HSE06 gives Ba$_{2}$AuScO$_{6}$ (#166) a calculated smallest direct band-gap energy E$_{g}$,dir of 3.68 eV, a calculated energy gap including spin-orbit interaction of 3.67 eV and a calculated min. direct gap (incl. SOC) of 3.69 eV. HSE06 gives K$_{2}$SnF$_{6}$ (#136) a calculated smallest direct band-gap energy E$_{g}$,dir of 7.85 eV, a calculated energy gap including spin-orbit interaction of 7.85 eV and a calculated min. direct gap (incl. SOC) of 7.85 eV.